Computed values

DFT-r2SCAN predicts that NiMn<sub>2</sub>Li<sub>3</sub>P<sub>3</sub> [P4/nmm, #129] has a density of 3.38 g/cm³, a cohesive energy of 3.58 eV/atom and a states at Fermi level of 0.164 per eV per atom.

DFT-r2SCAN predicts that Ca3VN3 [Cmcm] has a density of 3.20 g/cm³, an energy above competing phases of -38 meV/atom and a cohesive energy of 4.88 eV/atom.

DFT-PBE gives TlOF [Fddd, #70] a density of 9.22 g/cm³, an energy above competing phases of 28 meV/atom, a cohesive energy of 3.25 eV/atom and a states at Fermi level of 0.02 per eV per atom. Experimentally, TlOF (cubic, I213) has a density of 9.9 g/cm³.

DFT-r2SCAN predicts that Ca2Fe3O8 [P-1] has a density of 4.02 g/cm³ and a cohesive energy of 5.22 eV/atom.